First-principles data

hexagonal zirconium cobalt arsenide (Zr6CoAs2) [P-62m]; DFT (r2SCAN); rms displacement at 298 K (Zr, c) 0.076 Å; rms displacement at 298 K (Zr, perpendicular to c) 0.065 Å; rms displacement at 298 K (Co, c) 0.082 Å; rms displacement at 298 K (Co, perpendicular to c) 0.084 Å; rms displacement at 298 K (As, c) 0.069 Å; rms displacement at 298 K (As, perpendicular to c) 0.069 Å